First-principles data

Compound	Space group	Method	Result
Ca4AsS2Cl	I4/mmm, No. 139	PET-MAD-S 1.6 (machine-learned potential)	Hill shear modulus 33.45 GPa; E_Hill 81.54 GPa; c11 116.7 GPa; c12 18.84 GPa; c13 18.69 GPa; c33 91.75 GPa
Si3Ni2	I4/mmm, No. 139	PET-OMat-S (machine-learned potential)	Hill shear modulus 30.23 GPa; E_Hill 84.58 GPa; Poisson's ratio from the Hill-averaged bulk and shear moduli 0.399; speed of sound (longitudinal, polycrystalline) 5.753 km s⁻¹; shear sound speed (polycrystalline) 2.357 km s⁻¹; Debye temperature from elastic constants 344.0 K
LiScNiGe	F-43m, No. 216	MACE-MPA-0+D3(BJ) (machine-learned potential)	Hill shear modulus 85.16 GPa; E_Hill 206.6 GPa; c11 197.5 GPa; c12 81.01 GPa; c44 109.9 GPa; Poisson's ratio from the Hill-averaged bulk and shear moduli 0.213
Li2ZnSnS4	I-42m, No. 121	PBEsol	Hill shear modulus 18.61 GPa; E_Hill 49.09 GPa; c11 63.50 GPa; c12 46.54 GPa; c13 33.35 GPa
Sr2IrCuN2	Pmmm, No. 47	MACE-MPA-0 (machine-learned potential)	Hill shear modulus 35.12 GPa; E_Hill 91.06 GPa; Poisson's ratio from the Hill-averaged bulk and shear moduli 0.296; speed of sound (longitudinal, polycrystalline) 4.190 km s⁻¹; shear sound speed (polycrystalline) 2.254 km s⁻¹; Debye temperature from elastic constants 283.9 K
Ti4SiGe3Te4	I-42m	MACE-MPA-0 (machine-learned potential)	Hill shear modulus 70.10 GPa; E_Hill 163.3 GPa; ω_max(Γ) of the simulation cell 287.8 cm^-1; Poisson's ratio from the Hill-averaged bulk and shear moduli 0.165; speed of sound (longitudinal, polycrystalline) 5.053 km s⁻¹; shear sound speed (polycrystalline) 3.202 km s⁻¹
LiCuS	P-6m2	PET-OMat-S (machine-learned potential)	Hill shear modulus 8.22 GPa; E_Hill 23.53 GPa; c11 132.2 GPa; c12 120.9 GPa; c13 6.10 GPa; c33 68.15 GPa
TlNaCu2Se2	P-3m1, No. 164	PBEsol	Hill shear modulus 20.55 GPa; E_Hill 53.59 GPa; c11 108.0 GPa; c12 56.52 GPa; c13 22.17 GPa; c33 46.40 GPa
CdSbP	I212121	r2SCAN	Hill shear modulus 23.27 GPa; E_Hill 58.58 GPa; Poisson's ratio from the Hill-averaged bulk and shear moduli 0.259; speed of sound (longitudinal, polycrystalline) 3.603 km s⁻¹; shear sound speed (polycrystalline) 2.055 km s⁻¹
Ba2Sr2In3GaAl4	I4mm	PET-OMat-S (machine-learned potential)	Hill shear modulus 16.68 GPa; E_Hill 42.10 GPa; ω_max(Γ) of the simulation cell 230.4 cm^-1; excess enthalpy over a mechanical mixture of P4mm BaSrGa2Al2 and P4mm BaSrIn2Al2 2.662 meV atom⁻¹; Poisson's ratio from the Hill-averaged bulk and shear moduli 0.262; speed of sound (longitudinal, polycrystalline) 3.389 km s⁻¹
Nb5Cu	P4/mmm	MACE-MPA-0 (machine-learned potential)	Hill shear modulus 38.58 GPa; E_Hill 107.7 GPa; c11 241.4 GPa; c12 139.9 GPa; c13 134.8 GPa; c33 242.3 GPa
LuTa2Ru3	P4/mmm	PET-OMAD-S (machine-learned potential)	Hill shear modulus 77.62 GPa; E_Hill 203.5 GPa; c11 335.1 GPa; c12 127.6 GPa; c13 118.6 GPa; c33 237.3 GPa
Ni3PdCd8	Pm-3m, No. 221	MACE-MPA-0 (machine-learned potential)	Hill shear modulus 16.27 GPa; E_Hill 44.95 GPa; c11 86.90 GPa; c12 51.62 GPa; c44 15.41 GPa; Poisson's ratio from the Hill-averaged bulk and shear moduli 0.382
ordered HgS0.8Te0.2	I-4, No. 82	PET-OMat-S+D3(BJ) (machine-learned potential)	Hill shear modulus 13.46 GPa; E_Hill 37.10 GPa; c11 64.76 GPa; c12 40.07 GPa; c13 45.86 GPa; c33 61.88 GPa
WMo2Ni	I4/mmm, No. 139	PET-OMat-S (machine-learned potential)	Hill shear modulus 68.69 GPa; E_Hill 188.0 GPa; c11 285.5 GPa; c12 198.8 GPa; c13 223.3 GPa; c33 289.1 GPa
TaVIr2	I-4m2	PET-OMat-S (machine-learned potential)	Hill shear modulus 99.46 GPa; E_Hill 264.7 GPa; c11 358.2 GPa; c12 250.4 GPa; c13 191.5 GPa; c33 366.8 GPa
ordered In0.5Ga0.5Sb0.75As0.25	P4mm, No. 99	PET-OMAD-S (machine-learned potential)	Hill shear modulus 15.79 GPa; E_Hill 42.44 GPa; ω_max(Γ) of the simulation cell 179.3 cm^-1; Poisson's ratio from the Hill-averaged bulk and shear moduli 0.344; speed of sound (longitudinal, polycrystalline) 3.103 km s⁻¹; shear sound speed (polycrystalline) 1.513 km s⁻¹
YPdMgGe2	I-4m2	MACE-MPA-0 (machine-learned potential)	Hill shear modulus 39.24 GPa; E_Hill 102.6 GPa; c11 137.6 GPa; c12 59.36 GPa; c13 64.45 GPa; c33 150.4 GPa
Re3Al2Si4	C2, No. 5	PET-MAD-S 1.6 (machine-learned potential)	Hill shear modulus 112.7 GPa; E_Hill 283.7 GPa; Poisson's ratio from the Hill-averaged bulk and shear moduli 0.259; speed of sound (longitudinal, polycrystalline) 5.863 km s⁻¹; shear sound speed (polycrystalline) 3.344 km s⁻¹; Debye temperature from elastic constants 467.3 K
ordered Zn0.5Hg0.5Se0.25Te0.75	P3m1, No. 156	Stillinger-Weber (force field)	Hill shear modulus 17.92 GPa; E_Hill 47.92 GPa; c11 75.96 GPa; c12 38.18 GPa; c13 34.37 GPa; c33 75.27 GPa
HgCd2STe2	Cm, No. 8	PBEsol	Hill shear modulus 14.85 GPa; E_Hill 40.28 GPa; Poisson's ratio from the Hill-averaged bulk and shear moduli 0.356; speed of sound (longitudinal, polycrystalline) 3.231 km s⁻¹; shear sound speed (polycrystalline) 1.526 km s⁻¹; Debye temperature from elastic constants 162.9 K
CoAg4Sn	C2/m, No. 12	PET-OMat-S (machine-learned potential)	Hill shear modulus 22.74 GPa; E_Hill 62.76 GPa; Poisson's ratio from the Hill-averaged bulk and shear moduli 0.380; speed of sound (longitudinal, polycrystalline) 3.499 km s⁻¹; shear sound speed (polycrystalline) 1.541 km s⁻¹; Debye temperature from elastic constants 199.1 K
AgHgPTe4	Pc, No. 7	PBEsol	Hill shear modulus 15.58 GPa; E_Hill 41.40 GPa; Poisson's ratio from the Hill-averaged bulk and shear moduli 0.329; speed of sound (longitudinal, polycrystalline) 2.972 km s⁻¹; shear sound speed (polycrystalline) 1.501 km s⁻¹
Pt2Pd2Mg	Immm	PET-OMat-S (machine-learned potential)	Hill shear modulus 57.91 GPa; E_Hill 155.6 GPa; Poisson's ratio from the Hill-averaged bulk and shear moduli 0.343; speed of sound (longitudinal, polycrystalline) 4.262 km s⁻¹; shear sound speed (polycrystalline) 2.082 km s⁻¹; Debye temperature from elastic constants 278.7 K